DFT results

We ran r2SCAN+rVV10 on a neutral Te atom on Ge's site in clean Ge(001)-2x1 with its in-plane lattice constant changed by −3.0% (lateral cell area of 1.20 nm²) (remark: includes a rearrangement of the surface) and found that its average length of the bonds to the host lattice formed by tellurium in the topmost atomic plane is 2.71 Å and its mean Te–host bond length in the fourth atomic layer (under a dimer row) is 2.63 Å.